When amorphous (TiO2)0.796(GeO2)0.157(Ta2O5)0.047 is calculated with r2SCAN+rVV10 (remark: a learned potential made the glass), the density is 4.451 g/cm³, the Young's modulus is 113 GPa, the mean coordination of the cations is 5.40, the mean bond length is 1.921 Å and the formation energy is -3.03 eV/atom.
When amorphous (SiO2)0.907(La2O3)0.093 is calculated with r2SCAN+rVV10 (remark: a learned potential made the glass), the density is 3.025 g/cm³, the Young's modulus is 67.6 GPa, the mean coordination of the cations is 4.44, the mean bond length is 1.845 Å and the formation energy is -3.11 eV/atom.
When amorphous Fe68Co5B27 (at.%) is calculated with r²SCAN (remark: a learned potential made the glass), the density is 7.269 g/cm³, the mean coordination is 12.1, the mean bond length is 2.427 Å and the formation energy is -0.00924 eV/atom.
We ran r2SCAN+rVV10 on amorphous (TiO2)0.43(ZrO2)0.29(HfO2)0.28 (remark: a learned potential made the glass) and found that its density is 5.987 g/cm³, its Young's modulus is 133 GPa, its mean coordination of the cations is 6.19, its mean bond length is 2.054 Å and its formation energy is -3.52 eV/atom.
We ran r2SCAN+rVV10 on amorphous Hf0.8Al0.2O1.267N0.422 (remark: a learned potential made the glass) and found that its density is 8.688 g/cm³, its Young's modulus is 158 GPa, its mean coordination of the cations is 5.72, its mean bond length is 2.073 Å and its formation energy is -3.09 eV/atom.
We ran r²SCAN on amorphous Fe74Co13Nb13 (at.%) (remark: a learned potential made the glass) and found that its density is 8.025 g/cm³, its mean coordination is 12.8, its mean bond length is 2.639 Å and its formation energy is 0.105 eV/atom.
We ran r2SCAN+rVV10 on amorphous Si72B28 oxynitride with 36% N (remark: a learned potential made the glass) and found that its density is 2.432 g/cm³, its Young's modulus is 111 GPa, its mean coordination of the cations is 3.70, its mean bond length is 1.616 Å and its formation energy is -2.10 eV/atom.
We ran r2SCAN+rVV10 on amorphous Ge33As30Sb6Te31 (at.%) (remark: a learned potential made the glass) and found that its density is 5.421 g/cm³, its Young's modulus is 34.2 GPa, its mean coordination is 3.05, its mean bond length is 2.609 Å and its formation energy is 0.0876 eV/atom.
When amorphous As35Ge35Se30 is calculated with r2SCAN+rVV10 (remark: a learned potential made the glass), the density is 4.806 g/cm³, the Young's modulus is 35.3 GPa, the mean coordination is 3.06, the mean bond length is 2.462 Å and the formation energy is -0.0258 eV/atom.
When amorphous Ge33Se67 (at.%) is calculated with a learned potential, the density is 3.958 g/cm³, the number density is 31.01 atoms/nm³ and the mean coordination is 2.667.
We ran r2SCAN+rVV10 on amorphous (La2O3)0.527(HfO2)0.397(ZrO2)0.076 (remark: a learned potential made the glass) and found that its density is 6.964 g/cm³, its Young's modulus is 98.4 GPa, its mean coordination of the cations is 6.51, its mean bond length is 2.365 Å and its formation energy is -3.74 eV/atom.
When amorphous Al66Nb27Hf7 oxide is calculated with r2SCAN+rVV10 (remark: a learned potential made the glass), the density is 4.389 g/cm³, the Young's modulus is 131 GPa, the mean coordination of the cations is 5.16, the mean bond length is 1.896 Å and the formation energy is -3.14 eV/atom.
We ran r2SCAN+rVV10 on amorphous Si0.94Y0.06O0.826N0.763 (remark: a learned potential made the glass) and found that its density is 2.902 g/cm³, its Young's modulus is 155 GPa, its mean coordination of the cations is 4.10, its mean bond length is 1.747 Å and its formation energy is -2.00 eV/atom.
When amorphous Ge22Si45Se33 (at.%) is calculated with r2SCAN+rVV10 (remark: a learned potential made the glass), the density is 3.771 g/cm³, the Young's modulus is 58.7 GPa, the mean coordination is 3.34, the mean bond length is 2.380 Å and the formation energy is -0.0514 eV/atom.
When amorphous (Ta2O5)0.417(SiO2)0.485(La2O3)0.098 is calculated with r2SCAN+rVV10 (remark: a learned potential made the glass), the density is 5.984 g/cm³, the Young's modulus is 83.6 GPa, the mean coordination of the cations is 5.28, the mean bond length is 1.967 Å and the formation energy is -3.10 eV/atom.
We ran r²SCAN on amorphous Co41Fe17Nb15B27 (at.%) (remark: a learned potential made the glass) and found that its density is 7.959 g/cm³, its mean coordination is 11.8, its mean bond length is 2.458 Å and its formation energy is -0.0825 eV/atom.
We ran r2SCAN+rVV10 on amorphous (Al2O3)0.26(P2O5)0.187(SiO2)0.374(B2O3)0.179 (remark: a learned potential made the glass) and found that its density is 2.366 g/cm³, its Young's modulus is 60.0 GPa, its mean coordination of the cations is 3.87, its mean bond length is 1.608 Å and its formation energy is -2.78 eV/atom.
When amorphous Bi55Pb45 oxide is calculated with r2SCAN+rVV10 (remark: a learned potential made the glass), the density is 8.231 g/cm³, the Young's modulus is 30.4 GPa, the mean coordination of the cations is 4.37, the mean bond length is 2.275 Å and the formation energy is -1.22 eV/atom.
When amorphous Si37Ge23Te40 is calculated with r2SCAN+rVV10 (remark: a learned potential made the glass), the density is 4.437 g/cm³, the Young's modulus is 37.2 GPa, the mean coordination is 3.20, the mean bond length is 2.514 Å and the formation energy is 0.0936 eV/atom.
When amorphous (Ta2O5)0.351(BaO)0.257(TiO2)0.23(ZrO2)0.162 is calculated with r2SCAN+rVV10 (remark: a learned potential made the glass), the density is 6.502 g/cm³, the Young's modulus is 85.7 GPa, the mean coordination of the cations is 6.28, the mean bond length is 2.205 Å and the formation energy is -3.24 eV/atom.
We ran r2SCAN+rVV10 on amorphous (ZnO)0.78(Ga2O3)0.22 (remark: a learned potential made the glass) and found that its density is 5.430 g/cm³, its Young's modulus is 98.4 GPa, its mean coordination of the cations is 4.30, its mean bond length is 1.949 Å and its formation energy is -1.73 eV/atom.
We ran r2SCAN+rVV10 on amorphous Ge23Te40Se37 (at.%) (remark: a learned potential made the glass) and found that its density is 4.847 g/cm³, its Young's modulus is 15.8 GPa, its mean coordination is 2.51, its mean bond length is 2.530 Å and its formation energy is -0.0654 eV/atom.
We ran r2SCAN+rVV10 on amorphous Sb13Te37S27Se23 (remark: a learned potential made the glass) and found that its density is 4.747 g/cm³, its Young's modulus is 17.6 GPa, its mean bond length is 2.574 Å and its formation energy is 0.0234 eV/atom.
When amorphous Si30S38Se32 is calculated with r2SCAN+rVV10 (remark: a learned potential made the glass), the density is 2.528 g/cm³, the Young's modulus is 10.5 GPa, the mean coordination is 2.60, the mean bond length is 2.207 Å and the formation energy is -0.480 eV/atom.
When amorphous (ZnO)0.681(SnO2)0.238(In2O3)0.081 is calculated with r2SCAN+rVV10 (remark: a learned potential made the glass), the density is 6.077 g/cm³, the Young's modulus is 108 GPa, the mean coordination of the cations is 4.84, the mean bond length is 2.044 Å and the formation energy is -1.65 eV/atom.
We ran r²SCAN on amorphous Co60Nb5B35 (at.%) (remark: a learned potential made the glass) and found that its density is 7.945 g/cm³, its mean coordination is 11.7, its mean bond length is 2.344 Å and its formation energy is -0.0725 eV/atom.
When amorphous Ge45Te50Se5 (at.%) is calculated with r2SCAN+rVV10 (remark: a learned potential made the glass), the density is 5.504 g/cm³, the Young's modulus is 29.0 GPa, the mean coordination is 2.90, the mean bond length is 2.701 Å and the formation energy is 0.0359 eV/atom.
We ran r2SCAN+rVV10 on amorphous (Y2O3)0.465(SrO)0.425(La2O3)0.11 (remark: a learned potential made the glass) and found that its density is 4.986 g/cm³, its Young's modulus is 81.6 GPa, its mean coordination of the cations is 5.78, its mean bond length is 2.362 Å and its formation energy is -3.56 eV/atom.
We ran r²SCAN on amorphous Fe85P15 (at.%) (remark: a learned potential made the glass) and found that its density is 7.233 g/cm³, its mean coordination is 12.4, its mean bond length is 2.570 Å and its formation energy is -0.0556 eV/atom.
When amorphous Si0.66Al0.34O1.052N0.518 is calculated with r2SCAN+rVV10 (remark: a learned potential made the glass), the density is 2.813 g/cm³, the Young's modulus is 141 GPa, the mean coordination of the cations is 4.07, the mean bond length is 1.727 Å and the formation energy is -2.32 eV/atom.
When amorphous Ag19Ge24Se37S20 (at.%) is calculated with r2SCAN+rVV10 (remark: a learned potential made the glass), the density is 4.895 g/cm³, the Young's modulus is 29.2 GPa, the mean coordination is 3.46, the mean bond length is 2.496 Å and the formation energy is -0.173 eV/atom.